First-principles data

When the (Zr_Al–Ca_Al) defect complex in wurtzite AlN (charge -1, spin 1/2, about Cs symmetry) is calculated with PBEsol on HSE06 geometries, the summed spin population Σρ(Al) is 0.23 electrons, the summed spin population Σρ(Ca) is 0.04 electrons, the summed spin population Σρ(N) is 0.29 electrons and the summed spin population Σρ(Zr) is 0.44 electrons.
When a Hg_Al center in sapphire (Al2O3) (charge +1, spin 1, about C3 symmetry) is calculated with PBEsol on HSE06 geometries, the summed spin population Σρ(Al) is 0.00 electrons, the summed spin population Σρ(Hg) is 0.42 electrons and the summed spin population Σρ(O) is 1.58 electrons.